Si(100)-2×1 surface saturated with H–Si–Si–OH dimers, all oriented the same way within a row, intact adsorbed aniline, adsorbed at an areal density of 0.85/nm² by r2SCAN on r2SCAN+rVV10 geometries -> ΔE_vac (adsorbate-covered minus adsorbate-free surface) -0.23 eV
amorphous HfO2 with 6.7 OH groups/nm², intact adsorbed N2O, adsorbed at an areal density of 0.84/nm² by r2SCAN on r2SCAN+rVV10 geometries (remark: one small patch, and a learned potential made the glass) -> ΔE_vac (adsorbate-covered minus adsorbate-free surface) -0.05 eV
α-cristobalite SiO2(101) with 4.9 Q³ silanols/nm², reacted Sb(NMe2)3 (turned into C6H19N3Sb (with H from the slab, on O)), adsorbed at an areal density of 0.61/nm² by r2SCAN on r2SCAN+rVV10 geometries (remark: other products may be lower) -> ΔE_vac (adsorbate-covered minus adsorbate-free surface) -0.84 eV
hydroxylated α-Al2O3(0001), with 15.3 bridging OH per nm², intact adsorbed SiCl2, coverage 0.73 per nm² by r2SCAN on r2SCAN+rVV10 geometries -> ΔE_vac (adsorbate-covered minus adsorbate-free surface) 1.15 eV
β-Si3N4 (0001) surface without adsorbates, intact adsorbed NH3, adsorbed at an areal density of 0.67/nm² by r2SCAN on r2SCAN+rVV10 geometries (remark: the surface is metastable, as it has a lower form) -> ΔE_vac (adsorbate-covered minus adsorbate-free surface) -0.64 eV
bare amorphous InGaZnO4, reacted H2O (split into OH (on Ga and In) and H (on O)), coverage 0.86 per nm² by r2SCAN on r2SCAN+rVV10 geometries (remark: one small patch, and a learned potential made the glass; other products may be lower) -> ΔE_vac (adsorbate-covered minus adsorbate-free surface) -0.70 eV
hydroxylated wurtzite ZnO(0001), with 5.6 bridging OH per nm², reacted AlMe2Cl (split into C2H6Al (on O) and Cl (on Zn)), coverage 0.92 per nm² by r2SCAN on r2SCAN+rVV10 geometries (remark: the slab has an unscreened polarization field; other products may be lower) -> ΔE_vac (adsorbate-covered minus adsorbate-free surface) 1.82 eV
clean (100)-oriented MgO surface, intact adsorbed W(CO)6, adsorbed at an areal density of 0.71/nm² by r2SCAN on r2SCAN+rVV10 geometries -> ΔE_vac (adsorbate-covered minus adsorbate-free surface) 1.06 eV